Calculated properties

With rev-vdW-DF2, we obtain for an ordered monolayer of the alkyne C12H5F17 (R-C≡CH → RCC* + ½ H2, R = 1H,1H,2H,2H-perfluorodecyl) on bare Ag(111) (2.32 molecules per nm², 1 per cell) (remark: this kind of calculation missed its lab check; such tilts were far too large) a tilt of the tails from the surface normal of 57 degrees.
With rev-vdW-DF2, we obtain for an ordered monolayer of the alcohol C4H10O (R-OH → RO* + H*, R = butyl, H* on a surface anion) on pristine (110) surface of rutile GeO2 (2.8 molecules per nm², 1 per cell) (remark: this kind of calculation missed its lab check; sensitive to the slab's thickness; such tilts were far too large) a tilt of the tails from the surface normal of 67 degrees.
With rev-vdW-DF2, we obtain for an ordered monolayer of the phosphonic acid C12H24F3O3P (R-PO(OH)2 → RPO3H* + ½ H2, R = 12,12,12-trifluorododecyl) on clean aluminum (111) surface (3.63 molecules per nm², 1 per cell) (remark: this kind of calculation missed its lab check; such tilts were far too large) a tilt of the tails from the surface normal of 50 degrees.
With rev-vdW-DF2, we obtain for an ordered monolayer of the alcohol C10H5F17O (R-OH → RO* + H*, R = 1H,1H,2H,2H-perfluorodecyl, H* on a surface anion) on bare w-ZnO(10-10) (2.98 molecules per nm², 1 per cell) (remark: this kind of calculation missed its lab check; such tilts were far too large; protons moved, so the layer isn't quite the equation's product) a tilt of the tails from the surface normal of 43 degrees.
With rev-vdW-DF2, we obtain for an ordered monolayer of the phosphonic acid C11H23O3P (R-PO(OH)2 → RPO3H* + ½ H2, R = undec-10-enyl) on clean tungsten (110) surface (4.72 molecules per nm², 1 per cell) (remark: this kind of calculation missed its lab check; such tilts were far too large) a tilt of the tails from the surface normal of 34 degrees.
With rev-vdW-DF2, we obtain for an ordered monolayer of the amine C10H6F17N (R-NH2 → RNH2*, R = 1H,1H,2H,2H-perfluorodecyl) on bare tetragonal SrTiO3(001), SrO-ended (1.65 molecules per nm², 1 per cell) (remark: this kind of calculation missed its lab check; such tilts were far too large) a tilt of the tails from the surface normal of 68 degrees.
With rev-vdW-DF2, we obtain for an ordered monolayer of the alkyne C12H5F17 (R-C≡CH → RCC* + ½ H2, R = 1H,1H,2H,2H-perfluorodecyl) on bare Ir(111) (2.62 molecules per nm², 1 per cell) (remark: this kind of calculation missed its lab check; such tilts were far too large) a tilt of the tails from the surface normal of 50 degrees.
With rev-vdW-DF2, we obtain for an ordered monolayer of the carboxylic acid C11H5F17O2 (R-COOH → RCOO* + H*, R = 1H,1H,2H,2H-perfluorodecyl, H* on a surface anion) on pristine (110) surface of rutile TiO2 (2.61 molecules per nm², 1 per cell) (remark: this kind of calculation missed its lab check; sensitive to the slab's thickness; such tilts were far too large) a tilt of the tails from the surface normal of 50 degrees.
Calculations on an ordered monolayer of the carboxylic acid C12H25NO2 (R-COOH → RCOO* + H*, R = 11-aminoundecyl, H* on a surface anion) on pristine (110) surface of rutile SnO2 (2.33 molecules per nm², 1 per cell) with rev-vdW-DF2 (remark: this kind of calculation missed its lab check; sensitive to the slab's thickness; such tilts were far too large) yield a tilt of the tails from the surface normal of 67 degrees.
With rev-vdW-DF2, we obtain for an ordered monolayer of the alcohol C18H38O (R-OH → RO* + H*, R = octadecyl, H* on a surface anion) on uncoated AlN(10-10) substrate (3.24 molecules per nm², 1 per cell) (remark: this kind of calculation missed its lab check; such tilts were far too large) a tilt of the tails from the surface normal of 54 degrees.
Calculations on an ordered monolayer of the carboxylic acid C13H23F3O2 (R-COOH → RCOO* + ½ H2, R = 12,12,12-trifluorododecyl) on clean gold (111) surface (4.58 molecules per nm², 1 per cell) with rev-vdW-DF2 (remark: this kind of calculation missed its lab check; such tilts were far too large; without the herringbone reconstruction) yield a tilt of the tails from the surface normal of 37 degrees.
With rev-vdW-DF2, we obtain for an ordered monolayer of the carboxylic acid C11H5F17O2 (R-COOH → RCOO* + ½ H2, R = 1H,1H,2H,2H-perfluorodecyl) on bare Cu(110) (2.79 molecules per nm², 1 per cell) (remark: this kind of calculation missed its lab check; such tilts were far too large) a tilt of the tails from the surface normal of 49 degrees.
With rev-vdW-DF2, we obtain for an ordered monolayer of the amine C8H19N (R-NH2 → RNH2*, R = octyl) on uncoated TiC(100) substrate (3.57 molecules per nm², 1 per cell) (remark: this kind of calculation missed its lab check; such tilts were far too large) a tilt of the tails from the surface normal of 55 degrees.
Calculations on an ordered monolayer of the amine C10H6F17N (R-NH2 → RNH2*, R = 1H,1H,2H,2H-perfluorodecyl) on clean palladium (111) surface (3.05 molecules per nm², 1 per cell) with rev-vdW-DF2 (remark: this kind of calculation missed its lab check; r2SCAN+rVV10's magnetism here may be an artefact; such tilts were far too large) yield a tilt of the tails from the surface normal of 46 degrees.
With rev-vdW-DF2, we obtain for an ordered monolayer of the thiol C18H38S (R-SH → RS* + H*, R = octadecyl, H* on a surface anion) on uncoated MgO(100) substrate (3.79 molecules per nm², 1 per cell) (remark: this kind of calculation missed its lab check; such tilts were far too large; protons moved, so the layer isn't quite the equation's product) a tilt of the tails from the surface normal of 49 degrees.
Calculations on an ordered monolayer of the thiol C18H38S (R-SH → RS* + ½ H2, R = octadecyl) on bare NiAl(110) (4.33 molecules per nm², 1 per cell) with rev-vdW-DF2 (remark: this kind of calculation missed its lab check; such tilts were far too large) yield a tilt of the tails from the surface normal of 40 degrees.